Calculated properties

In7NAs6 (space group R3m) by DFT (PBEsol) => C44 22.67 GPa, Poisson's ratio from the Hill-averaged bulk and shear moduli 0.322, empirically estimated Vickers hardness 3.603 GPa, aggregate compressional wave velocity VP 3.988 km s⁻¹, shear sound speed (polycrystalline) 2.042 km s⁻¹, Debye temperature ΘD from the average sound velocity 229.1 K
Hg4MnSe2Te3 (space group Imm2) by PBEsol+DMFT (remark: not the ground state) => calculated energy gap 0.00 eV
Mo3Ir (space group Pm-3n) by DFT (PBEsol) => lowest zone-center optical phonon frequency (negative if imaginary) 89.09 cm-1
NbW3S8 (space group R-3m) by rVV10 (remark: doubtful: the cell and its end members may not have kept one structure) => formation energy referenced to the R-3m phases of NbS2 and WS2 -6.576 meV/atom
1T-silicon ditelluride, +1.2% (0001) biaxial strain by rVV10 => average volume per atom 29.0 Å^3/atom
SrCuGe3 (space group I4mm) by DFT (r2SCAN) (remark: without LO-TO splitting) => highest-frequency Γ mode without LO–TO splitting 218 cm-1
MnIn (space group P6/mmm) by hybrid DFT (HSE06) => average volume per atom 22.7 Å^3/atom
ScInN2 (space group Pmma) by DFT (PBEsol) (remark: without LO-TO splitting) => highest-frequency Γ mode without LO–TO splitting 589 cm-1